DFT results

When TaWGeSi3 [P4mm] (-1.6% biaxial strain in the (100) plane) is calculated with r2SCAN-L, the calculated energy band gap is 0.00 eV.

When MoSi2-type Ti<sub>2</sub>Pd [I4/mmm, No. 139] (-1.5% biaxial strain in the (100) plane) is calculated with DFT (PBEsol), the calculated energy band gap is 0.00 eV.

We ran hybrid DFT (HSE06) on ZrVNiSi<sub>3</sub> [Amm2, No. 38] and found that its calculated energy band gap is 0.00 eV.

When Ag<sub>2</sub>ZnSnS<sub>3</sub>Se [P1, No. 1] is calculated with hybrid DFT (HSE06), the calculated energy band gap is 1.52 eV.

We ran HISS on LaPd<sub>4</sub>Zn [Cmmm, No. 65] and found that its calculated energy band gap is 0.00 eV.

We ran hybrid DFT (HSE06) on ordered Ni<sub>4</sub>Sn<sub>0.5</sub>Ge<sub>0.5</sub> [C2/m, No. 12] (on the lattice of Pd8SnGe) and found that its calculated energy band gap is 0.00 eV.

In the lab, CdSe (hexagonal, P63mc) at ambient pressure shows a band gap of 1.74 eV. We ran hybrid DFT (HSE06) on wurtzite CdSe (at 0.5 GPa) and found that its calculated energy band gap is 1.59 eV.

When Rb2PdH6 [Fm-3m] (+1.6% uniaxial strain along [110]) is calculated with M05-2X, the calculated energy band gap is 6.66 eV.

We ran hybrid DFT (HSE06) on KSrI<sub>3</sub> [Cmcm, No. 63] (at 2 GPa) and found that its calculated energy band gap is 4.58 eV.

When Li<sub>2</sub>ZnSiS<sub>2</sub>Te<sub>2</sub> [C2, No. 5] is calculated with hybrid DFT (HSE06), the calculated energy band gap is 2.71 eV.

We ran DFT (PBEsol) on In<sub>5</sub>GaP<sub>5</sub>Sb [Pmm2, No. 25] (remark: doubtful: the gap is so narrow that the bands may be crossed or inverted) and found that its calculated energy band gap is 0.05 eV.

When WMoSiGe3 [Cm] (-0.5% uniaxial strain along [100]) is calculated with DFT (PBEsol), the calculated energy band gap is 0.00 eV.